Simulation summary

r2SCAN+rVV10 predicts that a C atom (bonded to 2 O, and to Al of the surface) of intact adsorbed CO2 on clean (111) surface of aluminum (areal coverage of 0.91 per square nanometer) (remark: at best metastable, as a reacted form is lower) has a C–O bond length of 1.30 Å, a C–Al bond length to the surface of 2.06 Å and a height above the topmost non-hydrogen atom of the adsorbate-free surface of 1.6 Å.
r2SCAN+rVV10 predicts that a C atom (bonded to O and Co, and to Ir of the surface; one of 4 alike) of intact adsorbed dicobalt hexacarbonyl tert-butylacetylene on clean (111) surface of iridium (areal coverage of 0.63 per square nanometer) (remark: partly dissociated, with a bond stretched by over 18%; at best metastable, as a reacted form is lower) has a C–O bond length of 1.18 Å, a C–Co bond length of 1.91 Å, a C–Ir bond length to the surface of 1.98 Å and a height above the topmost non-hydrogen atom of the adsorbate-free surface of 2.0 Å.
r2SCAN+rVV10 predicts that a C atom (bonded to O and 2 C) of intact adsorbed hexafluoroacetylacetone (enol) on bixbyite In₂O₃ exposing an adsorbate-free (111) plane (areal coverage of 0.56 per square nanometer) has a C–O bond length of 1.33 Å, a smallest bonded C–C distance of 1.35 Å, a d_max(C–C) of 1.52 Å and a height above the topmost non-hydrogen atom of the adsorbate-free surface of 1.6 Å.
r2SCAN+rVV10 predicts that a C atom (in C6H13O3V; bonded to O and 2 C) of the adsorbed product of the step O-VO(OiPr)2* + H → O-VO(OiPr)(OCMe2)* + H2 (earlier: VO(OiPr)3 binds at O-H and loses OiPr as iPrOH) on (101) face of alpha-cristobalite SiO₂ carrying 4.9 hydroxyls per square nanometre as single silanols (areal coverage of 0.61 per square nanometer) (remark: the product may have lower forms) has a C–O bond length of 1.23 Å, a d(C–C) of 1.49 Å and a height above the topmost non-hydrogen atom of the adsorbate-free surface of 2.0 Å.